DFT results

Compound & Space group & Case & Functional & Cell volume per atom [Å3/atom] \\
\hline
K2ThCu2S4 & C2/m & - & r²SCAN & 23.1 \\
Ti$_{2}$ZrBa$_{3}$O$_{9}$ & Amm2 & at 3 GPa & GGA-PBEsol & 13.0 \\